First-principles data

ωB97X-D3(BJ) gives gaseous BOF2⁻ (singlet, anion of: difluorooxoboron) a harmonic wavenumber (mode 1 of 6 in ascending order) of 476 cm-1, a harmonic wavenumber (mode 2 of 6 in ascending order) of 492 cm-1, a harmonic wavenumber (mode 3 of 6 in ascending order) of 701 cm-1, a harmonic wavenumber (mode 4 of 6 in ascending order) of 808 cm-1, a harmonic wavenumber (mode 5 of 6 in ascending order) of 1047 cm-1 and a harmonic wavenumber (mode 6 of 6 in ascending order) of 1643 cm-1.

rev-vdW-DF2 gives the band of the Si-H stretch of SiH bonded to three Si (one mode per cell) at the reacting site after the step H2Se(g) → SeH* + H* (at the two atoms of one dimer (bare Si and bare Si)) on otherwise Cl-covered Si(001)-2×1 (2.4 nm² cell) (remark: the product may have lower forms) a harmonic wavenumber of 2112 cm-1.

rev-vdW-DF2 predicts that the band of the torsion of CH3 bonded to Ru and Si (2 modes per cell) at the reacting site before the step Cl* + SiMe3* → SiMe3Cl (earlier: SiMe3Cl dissociates at its bond to Cl) on bare (0001)-oriented Ru (1.0 nm² cell) (remark: such values missed their lab check in r2SCAN+rVV10) has a harmonic wavenumber (intensity-weighted mean) of 328 cm-1.

r2SCAN+rVV10 gives the band of the rock of NH2 bonded to Si (5 modes per cell) at the reacting site before the step N-H* + Hf(NMe2)4 → N-Hf(NMe2)3* + HNMe2 on (0001)-oriented β-Si₃N₄ with 6.0 NH₂ and 6.0 NH surface species per nm² (1.5 nm² cell) (remark: such values missed their lab check in r2SCAN+rVV10) a harmonic wavenumber (intensity-weighted mean) of 868 cm-1 and a harmonic wavenumber with D in place of H of 676 cm-1.